First-principles data

[HSE06] RuO2(100) slab [C2/m], 13.8 Å film: computed E_gap = 0.00 eV [lab value: bulk RuO2 (phase not stated): band gap 0 eV (metallic, no gap)]
[r²SCAN] LiHoSe2 [R-3m]: volume = 23.0 Å³/atom